Calculated properties

Within r2SCAN + harmonic transition-state theory, Sᵢ migration in IrO₂ (iridium oxide) in P4₂/mnm (in its stable configuration S displaces O and occupies its site, along [001], where diffusion is fastest, S₂ pressure of 1 bar, dilute limit assumed, compound formation neglected) (remark: not checked against measurements) is found to have a log10 P (permeability in atoms/m/s, T = 100 °C) of -52.8, a log10 P (permeability in atoms/m/s, T = 400 °C) of -21.6 and a log10 P (permeability in atoms/m/s, T = 800 °C) of -7.1.

Within CCSD(T)//ωB97X-D3(BJ), the exchange reaction W(CH₃)₂F₄(g) + Al(CH₃)₃(g) → W(CH₃)₃F₃(g) + Al(CH₃)₂F(g) (remark: not checked against measurements) is found to have a 298 K reaction enthalpy of -59.4 kJ/mol.